| formula | system | functional | remark | result |
|---|---|---|---|---|
| Si at the Σ13 (31-40)[0001] symmetric tilt grain boundary in hcp Ru | substituting on the most open Ru site, one solute atom per 0.83 nm² | r2SCAN meta-GGA | this method missed its lab check | ΔE_seg (bulk Ru substitutional reference, negative = exothermic segregation) -0.05 eV |
| Ru(0001)/β-Si3N4(0001) CSL heterointerface containing Zn | 1 solute per 1.58 nm², 25:3 surface unit cell match, twist angle 30°, Si3N4 strain 2.6% and 2.6% | r2SCAN meta-GGA | not checked against measurements; an idealized interface, with no sites tried inside the Si3N4 | minimum segregation energy over all sites, relative to a substitutional site in bulk Ru (negative if bound) -1.13 eV |
| Si at the coincidence interface of Ru(0001) with Ti-terminated TiN(111) | one solute atom per 1.01 nm², matched at 16:13 surface cells, rotated by 13.9°, TiN strained by 0.3% and 0.3% | DFT (PBEsol) | not checked against measurements; an idealized interface, with no sites tried inside the TiN | minimum segregation energy over all sites, relative to a substitutional site in bulk Ru (negative if bound) -0.63 eV |
| Zn at the coincidence interface of Ru(0001) with bcc Ta(110) | one solute atom per 0.76 nm², matched at 6:5 surface cells, rotated by 19.5°, Ta strained by 0.2% and -1.8% | DFT (PBEsol) | not checked against measurements; an idealized interface, with no sites tried inside the Ta | minimum segregation energy over all sites, relative to a substitutional site in bulk Ru (negative if bound) -0.44 eV |